Compound & System & Functional & Remark & Result \\
\hline
HBr/hexagonal La2O3(0001) at 7.5 HBr nm⁻², from the clean surface & 1.20 nm² cell & r2SCAN+rVV10 & a rebuilt layer, which a real surface needn't reach; from a provisional projection & mean H-O ICOHP (added H bonded to 1 O) -9.41 eV; mean H-O bond order ICOBI (added H bonded to 1 O) 0.76 \\
Pca2₁ ZrO2 with Sr on 3.12% and Nb on 6.25% of the cation sites & stress-free, one quasi-random Zr29Nb2SrO64 cell & DFT-PBEsol & not checked against measurements & Hill bulk modulus 197 GPa; Hill shear modulus 99 GPa \\
α-cristobalite SiO2(101) with 4.9 single silanols per nm² & reaction O-AlMe(OH)* + H2O → O-Al(OH)2* + CH4 (co-reactant's ligand exchange; following O-H* + AlMe3 → O-AlMe2* + CH4 and then O-AlMe2* + H2O → O-AlMe(OH)* + CH4; the grafted Al is bonded to one O and one OH of the surface), 1.63 nm² cell & r2SCAN+rVV10 & charges from the smooth valence density & Bader charge of the reacting Al atom at the transition state 2.46 e; Bader charge of the reacting C atom at the transition state -0.74 e \\
amorphous In-Ga oxide (In:Ga = 1:1) & O atom (neighbours In at 2.04 Å (which has 5 O), In at 2.05 Å (6 O), In at 2.16 Å (5 O)), defect-free, quenched sample 6, 1 eV broadening, energy scale calibrated to ZnO's measured peak & LAK with a full core hole on r2SCAN geometries & not checked against measurements; a learned potential made the glass & peak cross-section of the O K-edge absorption (1st of 5 peaks) 1.11 Mb; peak cross-section of the O K-edge absorption (2nd of 5 peaks) 0.69 Mb; peak cross-section of the O K-edge absorption (3rd of 5 peaks) 0.50 Mb; peak cross-section of the O K-edge absorption (4th of 5 peaks) 0.57 Mb; peak cross-section of the O K-edge absorption (5th of 5 peaks) 0.49 Mb \\